DFT results

Q: What does HSE06 give for Sn3Ga (Pm-3m) (on the lattice of Cu3Ga) (remark: doubtful)?
A: The mean Fermi velocity is 15.21 10⁵ m/s.

Q: What does r²SCAN give for CV2 (P-3m1) (+2% biaxial strain in the (11-20) plane)?
A: The mean Fermi velocity is 2.343 10⁵ m/s, the energy relative to the unstrained cell is 13.10 meV/atom and the mean in-plane stress, positive in tension is 9.446 GPa.